DFT results

crystal; symmetry; system; method; density of states N(E) averaged over approximately EF ± 0.4 eV [states/eV per atom]
CuNi₅Te₈; I4̄m2; neutral missing Ni atom (4-fold site), 28-site supercell; AM05; 0.627